DFT results

Ga$_{15}$AlN$_{16}$ (space group Im$\bar{3}$m, no. 229); r2SCANh; net magnetization: 0.00 Bohr magnetons per atom
HfPtZn (space group Pnma), (210) surface; DFT-PBEsol; γ$_{surf}$: 1.62 J m-2
Tb$_3$PSe$_2$(010) surface (space group Immm, no. 71); the study of adsorption in HSE06 (starting from r2SCAN's structures); hybrid-DFT (HSE06) adsorption energy for *H: 0.25 eV
Nb$_2$Al(110) surface (space group P4$_2$/mnm, no. 136); RPBE; H adsorption energy (RPBE): -0.937 eV
double perovskite La$_2$MgRhO$_6$; DFT-r2SCAN; ρ$_{calc}$: 6.76 g cm⁻³; decomposition energy (negative if stable): -34 meV atom⁻¹; cohesive energy per atom: 6.00 eV per atom
AuGeTe (space group Pca2$_1$, no. 29); DFT-r2SCAN; net magnetization: 0.00 Bohr magnetons per atom
Ba4Mn3O10 (space group Cmce); DFT-HSE06; calculated E$_g$: 3.76 eV
InSb$_3$Se$_6$ (space group P2$_1$/m, no. 11); DFT-HSE06; calculated direct gap E$_g$^dir: 0.64 eV; calculated electronic band gap E$_g$ with SOC included: 0.60 eV
Y$_2$Cu$_5$Al$_5$ (space group Pmmm, no. 47); DFT-r2SCAN; shear modulus G: 76 GPa; Young's modulus: 185 GPa
W$_2$Mo$_3$Si$_3$ (space group Ibam, no. 72); DFT-r2SCAN; elongation of the Wulff shape: 1.05; flatness of the Wulff polyhedron: 1.035; mean specific surface energy of the Wulff polyhedron: 2.50 J m-2; E$_f$ of a 5 nm nanoparticle: -0.031 eV per atom; sphericity of the Wulff shape: 0.97
tetragonal silicon disulfide (space group I$\bar{4}$2d, no. 122), neutral missing silicon atom; r2SCAN+rVV10; change in total cell magnetization due to one vacancy: 0.00 Bohr magnetons
gallium antimonate (GaSbO$_4$) (space group Cmmm, no. 65), (010) facet; DFT-PBEsol; ionization potential (IP): 7.74 eV